According to r2SCAN, a neutral vacant Ga site in BaCaGa4O8 (Imm2) (Ga-rich conditions) has an energy of formation of 9.11 eV. At the r2SCAN level, a dilute solid solution of copper in B2 TaW (remark: it replaces W; with a chemical potential of -0.18 eV for the replaced atom) shows a heat of solution ΔH_sol from the pure element of 0.65 eV. At the HSE06 level, Be-site Li in wurtzite beryllium monoxide (remark: further charges may be stable) shows a (0/+1) CTL above the VBM of 0.22 eV, a (0/+1) CTL below the CBM of 9.36 eV, a (-1/0) CTL above the VBM of 0.84 eV and a (-1/0) CTL below the CBM of 8.74 eV. At the HSE06 level, P on a lattice site adjacent to In on a lattice site in diamond cubic elemental silicon (Fd-3m) shows an Eb (energy released on pairing) for In_Si^-1 + P_Si^+1 -> (In_Si–P_Si)^0 of 0.88 eV. According to r²SCAN with HSE06 band edges, interstitial Fe in monoclinic ZrO2 (P21/c) (remark: further charges may be stable) has a (0/+1) CTL above the VBM of 4.08 eV, a (0/+1) CTL below the CBM of 1.12 eV, a (-1/0) CTL above the VBM of 4.43 eV, a (-1/0) CTL below the CBM of 0.78 eV, a (-2/-1) CTL above the VBM of 5.17 eV and a (-2/-1) CTL below the CBM of 0.03 eV. According to r²SCAN+rVV10, a C4H4BrCsN2O3(001) slab (P2_1/c) (H-terminated, with O beneath) has a change in distance of the outermost H atoms from the slab midplane on relaxation of 0.22 angstrom. According to HSE06, an AuAsO4(10-1) slab (C2/c) (O-terminated, with O and AuAs beneath, from the bulk band edges) has an electron affinity of 5.73 eV. According to r2SCAN, the (10-11) surface of BaZnGe (P63/mmc) (ending in Ba over Zn) has an electron work function of 2.10 eV. According to r²SCAN+rVV10 with HSE06 band edges, Se-site As in CsTeSe3 (P2_1/c) (at (0.45, 0.2, 0.58) on a 4e lattice site) (remark: further charges may be stable) has a no. of unpaired electrons for defect charge 0 of 1 and a no. of unpaired electrons for defect charge -1 of 0.00. According to HSE06, a vacant S site in BiSnBS4 (P2_1) (Wyck. 2a, frac. coords. 0.1 0.48 0.92) (remark: further charges may be stable) has a (+1/+2) CTL above the VBM of 0.80 eV, a (+1/+2) CTL below the CBM of 1.25 eV, a (0/+1) CTL above the VBM of 0.82 eV and a (0/+1) CTL below the CBM of 1.23 eV. At the r²SCAN with HSE06 band edges level, P-site O in wurtzite boron monophosphide (P6_3mc) shows a (0/+1) CTL above the VBM of 0.02 eV, a (0/+1) CTL below the CBM of 1.69 eV, a (-1/0) CTL above the VBM of 1.62 eV and a (-1/0) CTL below the CBM of 0.09 eV. According to r2SCAN, a MnNi2Al3(100) slab (P4/mmm) (terminated by a half layer of MnNi2, with 3 Al beneath) has an electron work function of 4.36 eV. According to r2SCAN, a neutral vacant Al site in andalusite (Al2SiO5) (4e (0, 0, 0.24), Al-rich environment) has an energy of formation of 12.95 eV. According to HSE06, interstitial Se in Sr4SeS3 (C2/m) has a (+1/+2) CTL above the VBM of 0.34 eV, a (+1/+2) CTL below the CBM of 2.93 eV, a (0/+1) CTL above the VBM of 0.36 eV and a (0/+1) CTL below the CBM of 2.92 eV. At the r²SCAN with HSE06 band edges level, N on O's site in SrB2O4 (Pbcn) (site 8d at 0.21 0.35 0.15) shows a ZPL position for electron capture by a center of charge 0 of 3.83 eV, a lattice relaxation energy for electron capture by the 0 charge state of 1.48 eV, a ⟨ħω⟩ (e⁻ capture, initial q = 0) of 104 meV, a lower bound on the Huang–Rhys factor S for electron capture in charge state 0 of 14.2, a configuration-coordinate crossing-point barrier for electron capture by the 0 charge state of 0.94 eV and a luminescence peak if a centre of charge 0 captures an electron radiatively of 2.35 eV. At the r²SCAN with HSE06 band edges level, a native O interstitial in 2H-silver cobaltite (P6_3/mmc) (remark: further charges may be stable) shows a (-1/0) CTL above the VBM of 2.43 eV and a (-1/0) CTL below the CBM of 0.34 eV.